When a (111)-oriented surface of ScCoPd2 [P4/mmm] is calculated with GGA-PBEsol, the E_vac − E_F is 4.39 eV.
We ran the RPA on formation and cohesion (on r²SCAN's orbitals) on Ba2ZnAs2 [Ibam] and found that its atomisation energy per atom within the random phase approximation (RPA) is 3.20 eV/atom.